First-principles data

Task: estimate the LAK result for nickel monosilicide (NiSi) (Pmmm) (remark: doubtful: it includes the strain energy of another functional's geometry).
Answer: energy per atom referenced to the Pmmn atomic arrangement 155.0 meV per atom

Task: estimate the PBEsol+D3(BJ) result for TeSeO4 (P-1) (remark: doubtful: it includes the strain energy of another functional's geometry).
Answer: energy per atom referenced to the Pmmn atomic arrangement -21.73 meV per atom

Q: What does r2SCAN meta-GGA give for intermetallic Au₂SnBi (Cm)?
A: The energy per atom referenced to the Pmmn atomic arrangement is 7.545 meV per atom.

Task: estimate the r2SCAN meta-GGA result for Mg₂SSe (Fmmm).
Answer: energy per atom referenced to the Pmmn atomic arrangement 0.127 meV per atom